Computed values

B3LYP-D4/C-PCM gives the first transition state in the aqueous cleavage of the Si-O bond of Si(NHSiH3)2(OH)-OSiH3 (a cluster model of silicon oxynitride) by water (helped by H3PO4) (3 further explicit waters, etchant at 1 mol/L, associative path; at this point: Si-O forms) a Si–O distance to the leaving group of 1.606 Å, an absolute value of the imaginary frequency of 61 1/cm, a r(Si–O, forming) of 2.706 Å and an angle between the incoming and leaving groups at the reaction center of 77 degrees.